Simulation summary

freestanding Hf0.5Zr0.5O2 membrane with (001) faces and 6 cation layers, derived from the monoclinic P21/c polymorph, Hf and Zr in alternate planes, 2×1 cell, bare, doped with 1 Ta for Hf and 1 N for O per 53 Å² cell, dopants in the second cation layer at the face with the lower vacuum level before doping / PBEsol on r2SCAN+rVV10 geometries (remark: the same calculation in r2SCAN+rVV10 missed its lab check) / E_seg relative to the middle of the film (negative means favorable): -0.069 eV per Ta